Calculations on gaseous SiFClBrI⁻ (doublet, anion of: bromochlorofluoroiodosilane) with ωB97X-D3(BJ) yield a Br-Si-I angle of 152 degrees, a Cl-Si-F angle of 102 degrees, a Cl-Si-I angle of 101 degrees and a F-Si-I angle of 96 degrees.

With ωB97X-D3(BJ), we obtain for gaseous SiFClBrI (name: bromochlorofluoroiodosilane) a Br-Si-I angle of 111 degrees, a Cl-Si-F angle of 108 degrees, a Cl-Si-I angle of 111 degrees and a F-Si-I angle of 109 degrees.